Simulation summary

α-cristobalite SiO2(101) slab bearing 4.9 single silanols (≡Si-OH) per square nanometer of surface, gain peak (mostly the antisymmetric C-H stretch of CH3 bonded to N) in the infrared difference spectrum (after less before, reacting groups only, field normal to the surface, 20 cm-1 line width) of the step Mg-O-H* + Hf(NMe2)4 → Mg-O-Hf(NMe2)3* + HNMe2 (earlier: MgCp2 binds at O-H and loses Cp as CpH, then H2O replaces the grafted group's Cp with OH, releasing CpH), 1.6 nm² cell
functional: r2SCAN+rVV10
remark: not checked against measurements; other bonds also changed, which the equation doesn't show; the product may have lower forms
infrared intensity gained (per cell, as that of one line of the same height): 54 km/mol